According to rev-vdW-DF2, one V atom on free-standing monolayer 1H-TaS2 with O in place of one S of the upper face (where it lands from below) (remark: the same calculation in r2SCAN+rVV10 missed its lab check) has a height relative to the layer mid-plane (negative below) of -2.08 Å.
At the r2SCAN+rVV10 level, Sr adatom on a free-standing 1T-HfS2 monolayer containing a single top-layer S vacancy (saddle-point geometry for through-sheet diffusion) (remark: the path didn't fully converge) shows a height relative to the layer mid-plane (negative below) of 1.77 Å, an electrons lost by Sr according to Bader charge analysis of 1.56 e, a Hirshfeld magnetic moment of Sr of 0.01 Bohr magnetons, a M_tot of 0.0 Bohr magnetons, a shortest strontium–sulfur distance of 2.85 Å and a shortest strontium–hafnium distance of 3.35 Å.
According to r2SCAN+rVV10, individual Cs atom on a free-standing 1H-MoTe2 monolayer in which O occupies one Te site of the upper Te plane (adsorption geometry, approach from the underside) (remark: this method missed its lab check) has a height relative to the layer mid-plane (negative below) of -4.87 Å.
At the r2SCAN+rVV10 level, one Nb atom on free-standing monolayer 1T-TiS2 with one S vacancy in the upper face (at the transition state for passing through) shows a height relative to the layer mid-plane (negative below) of -1.32 Å, an electrons lost by Nb according to Bader charge analysis of 1.25 e, a Hirshfeld magnetic moment of Nb of 0.08 Bohr magnetons, a M_tot of 3 Bohr magnetons, a shortest niobium–sulfur distance of 2.25 Å and a shortest niobium–titanium distance of 2.66 Å.